formula  symmetry  case  method  remark  result
bare monoclinic HfO2(001)  -  ordered monolayer of the phosphonic acid C8H19O3P (R-PO(OH)2 → RPO3H* + H*, R = octyl, H* on a surface anion)  optB88-vdW on rev-vdW-DF2 geometries  this kind of calculation missed its lab check; at one density or more, protons moved, so the layer isn't quite the equation's product; at one density or more, includes a rearrangement of the surface  preferred areal density based on per-molecule energy (2.53 versus 3.79) 2.53 molecules/nm²
aqueous conversion of [Ga(C6H4O2)2(H2O)]⁻ (trigonal bipyramidal, singlet, ligand bound by 4 phenolic O) to [Ga(C6H4O2)2(H2O)2]⁻ (octahedral, singlet, ligand bound by 4 phenolic O)  -  balanced by liquid water; ligand, in any protonation state: catecholate  LC-ωPBE-D3(BJ)/SMD//B3LYP-D4 with no outer waters  not checked against measurements  standard free energy change ΔG° at 25 °C 11.2 kJ mol⁻¹
reaction of [Ru(NH2OH)2(H2O)4]³⁺ with NH2OH in water to yield [Ru(NH2OH)3(H2O)3]³⁺ and H2O  -  ligand, in any protonation state: hydroxylamine  ωB97M-V/SMD//B3LYP-D4 with no outer waters  this method missed its lab check; the method's mean absolute error on like measurements is 8.1 log units  log10 of the complex formation constant at 25 °C 7.6; Δ_rG⦵(25 °C) -43.3 kJ mol⁻¹
the reaction Ti(C6H6)2(g) + 3 Al(C2H5)3(g) → Al3Ti(s) + 2 C6H6(g) + 9 C2H4(g) + 9/2 H2(g)  -  -  CCSD(T) with measured sublimation enthalpies and rev-vdW-DF2's formation energy of the solid  -  enthalpy of reaction at 298 K 5.44 eV
oxygen vacancy near the a-HfO2/a-InGaZnO4 interface  -  0.8 Å into the amorphous HfO2 from interface 1, at a site bonded to 1 Ga + 2 Hf + 1 Zn, Fermi level at the VBM of amorphous InGaZnO4, against O2 molecules  HSE  one site in one model; a nearby site is lower; a lower state of another sort isn't counted; includes a wider rearrangement of the stack; not converged with the cell's size; a lower structure may be missing; not checked against measurements  defect formation energy E_f for q = +2 -3.81 eV
gaseous Hdmap  -  name: 1-dimethylamino-2-propanol  binary-encounter-Bethe (BEB) theory on Hartree-Fock orbitals with an ωB97M-V threshold  not checked against measurements  ⟨σ_ion v⟩ for Maxwellian electrons at kT_e = 2 eV 3.2e-16 m³/s; ⟨σ_ion v⟩ for Maxwellian electrons at kT_e = 3 eV 2.5e-15 m³/s; ⟨σ_ion v⟩ for Maxwellian electrons at kT_e = 5 eV 1.8e-14 m³/s; ⟨σ_ion v⟩ for Maxwellian electrons at kT_e = 10 eV 1e-13 m³/s
bare RuAl(110)  -  surface Ru atom (bonded to 6 Al and 4 Ru, and to C and O of the adsorbate; 0.1 Å above the adsorbate-free surface's top heavy atom) beside intact adsorbed HCHO, coverage 1.00 per nm²  RPBE ΔSCF on r2SCAN+rVV10 geometries  its lab check passed, but had no case like this  ΔE_B(Ru 3d5/2) relative to the substrate line 0.29 eV
hydroxylated anatase TiO2(001) at a terminal OH coverage of 4.7 nm⁻²  -  C atom (in C5H16NSi, which has no bond to the surface; bonded to 3 H and N; one of 2 alike) of reacted SiMe3(NMe2) (turned into C5H16NSi (with H from the slab, with no bond to the surface)), areal coverage of 0.78 per square nanometer  HSE06 ΔSCF on r2SCAN+rVV10 geometries  its lab check passed, but had no case like this; the real surface's full reconstruction is left out; other products may be lower  C 1s XPS binding energy referred to the vacuum level of the surface before adsorption and calibrated to a single measured peak 292.19 eV
the gas-phase dissociation AlMe2(iPr) → AlMe(iPr) + CH3  -  -  r2SCAN-D4//ωB97X-D3(BJ)  not checked against measurements  0 K bond dissociation energy 3.24 eV
gas-phase dipolar dissociation e⁻ + TiF4(C2H4) → TiF4⁻ + C2H4⁺ + e⁻  -  -  ωB97M-V//ωB97X-D3(BJ)  not checked against measurements  thermochemical reaction threshold ΔE(0 K) 8.62 eV
InGaZnO4  P2/m, no. 10  interstitial oxygen neighboring interstitial oxygen (O_i–O_i), ordered cation sublattice, most stable configuration taken separately for each charge state  HSE  not checked against measurements  trace of the relaxation volume tensor for q = -2, E_F at the VBM 16.0 Å^3; V_rel (q = -2, E_F = CBM) 8.6 Å^3; formation energy shift per percent of tensile biaxial (001) strain, q = -2, at E_F = E_V -315 meV/%; strain sensitivity of the charged-state formation energy at the VBM, q = -2, uniaxial tensile stress along [100], signed per unit tensile strain -98 meV/%
amorphous Ga-Zn oxide (Ga:Zn = 1:5)  -  Zn atom (neighbours O at 1.92, 2.01, 2.04 and 2.05 Å; nearest metal Ga at 2.81 Å; 2.71 Å from the defect) at an O vacancy holding one H (charge 0; as H on metal; the missing O was bonded to 1 Ga and 2 Zn; nearest metals Zn at 1.8 Å, Zn at 2.1 Å, Zn at 2.7 Å, Zn at 2.8 Å and Ga at 2.8 Å)  LAK on r2SCAN geometries  a learned potential made the glass; the structure isn't a minimum in HSE06; this form is never the stable one in HSE06  s contribution to the local spin moment in the PAW sphere 0.002 electrons; p-orbital spin population in the atom's PAW sphere 0.001 electrons; d spin density integrated over the atom's PAW sphere 0.003 electrons
the reaction MoOCl4* + B* → MoOCl3* + BCl* on Mo(110) precovered with 23.2 B per nm²  -  1.12 nm² cell  harmonic transition-state theory on r2SCAN+rVV10//rev-vdW-DF2  the same calculation in rev-vdW-DF2 missed its lab check on clean surfaces' barriers; an adsorbed state may be short-lived; the barrier may be too high, as the path starts above the reactants' lowest state; DFT didn't follow the whole path  log10 of the forward rate constant in s⁻¹ at 200 °C, per site at unit coverages -2.4; log10 of the forward rate constant in s⁻¹ at 300 °C, per site at unit coverages 0.0; log10 of the forward rate constant in s⁻¹ at 400 °C, per site at unit coverages 1.8
polar orthorhombic (Pca21) ZrO2 with Ge on 6.25% of the cation sites  -  (111) film at 0% biaxial strain, one quasi-random Zr30Ge2O64 cell, single domain, axis 1 the long one and 3 along the polarization as counted from fluorite  r2SCAN+rVV10  not checked against measurements  elastic constant C44 80 GPa; elastic constant C55 65 GPa; elastic constant C66 103 GPa
GaN  -  silicon atom occupying a nitrogen lattice site (SiN), spin-polarized, total moment 2 μB at charge state +1 and 1 μB at charge state 0  r2SCAN + one-dimensional multiphonon theory with HSE06 coupling  one charge is never the lowest (negative U); the same atoms are lower as another defect; the carrier changes its orbital on the way; from an extrapolated curve; such values missed their lab check badly, and real capture can be far faster  hole capture cross-section σ_p at 300 K via direct multiphonon emission, defect charge q = 0 before capture 5.7e-15 cm²
reaction Rh(C2H4)2(acac)(g) + 18 O3(g) → Rh(s) + 9 CO2(g) + 11/2 H2(g) + 18 O2(g) + 2 H2O(g)  -  acac: acetylacetonate  r2SCAN+rVV10//rev-vdW-DF2  this method missed its lab check, putting depositions too far uphill  ΔE_elec of reaction -67.42 eV; reaction Gibbs energy at 200 °C with all gaseous species at partial pressures of 1 bar -78.14 eV; reaction Gibbs energy at 300 °C with all gaseous species at partial pressures of 1 bar -80.23 eV; reaction Gibbs energy at 400 °C with all gaseous species at partial pressures of 1 bar -82.29 eV